monoclinic hafnium oxide [P2₁/c, No. 14], complex of Sn incorporated on the Hf sublattice and Sc incorporated on the Hf sublattice, q = -1
functional: r2SCAN
remark: such values missed their lab check
initial-state O 1s core-level shift (CLS) in binding energy vs. pristine bulk, mean over 2 atoms 3.0 Å from the defect centre: -0.43 eV
O 1s E_B(defective) − E_B(pristine) in the initial-state picture for an atom 3.2 Å from the defect centre: -0.06 eV
initial-state O 1s core-level binding energy shift relative to pristine bulk for an atom 3.9 Å from the defect center (3rd highest value among 3 inequivalent site types at that distance): -0.48 eV
O 1s BE shift vs. defect-free bulk in the initial-state approximation (single atom 3.9 Å from the defect centre, 2nd highest in value of 3 environments at this distance): -0.13 eV
initial-state ΔE_B(O 1s), defective minus perfect crystal, for a single atom 3.9 Å from the defect centre (highest signed value of 3 site types there): -0.07 eV
O 1s E_B(defective) − E_B(pristine) in the initial-state picture for an atom 4.1 Å from the defect centre: -0.41 eV

monoclinic ZrO2 [P21/c], Cl on O's site next to Sc on Zr's site, charge +2, on the O site with 3 Zr at 2.05 to 2.16 Å
functional: r2SCAN
remark: such values missed their lab check
O 1s E_B(defective) − E_B(pristine) in the initial-state picture for an atom 3.1 Å from the defect centre: 0.50 eV
O 1s E_B(defective) − E_B(pristine) in the initial-state picture for an atom 3.2 Å from the defect centre: 0.69 eV
initial-state O 1s core-level shift (CLS) in binding energy vs. pristine bulk, mean over 2 atoms 3.4 Å from the defect centre: 0.34 eV
O 1s E_B(defective) − E_B(pristine) in the initial-state picture for an atom 3.5 Å from the defect centre: 0.29 eV
O 1s E_B(defective) − E_B(pristine) in the initial-state picture for an atom 4.6 Å from the defect centre: 0.50 eV
O 1s E_B(defective) − E_B(pristine) in the initial-state picture for an atom 5.0 Å from the defect centre: 0.72 eV